Calculated properties

compound & case & theory & remark & bond strength (BDE, 0 K) [eV] \\
\hline
gas-phase dissociation HfCp2(OMe) → HfCp2 + OCH3 & - & ωB97M-V//ωB97X-D3(BJ) & not checked against measurements; a ground state's spin is unsure & 5.06 \\
gas-phase dissociation Ru(PhEt)(C4H6) → Ru(C4H6) + PhEt & PhEt: ethylbenzene, ligand: butadiene & PBE0-D3(BJ)//ωB97X-D3(BJ) & not checked against measurements & 3.08 \\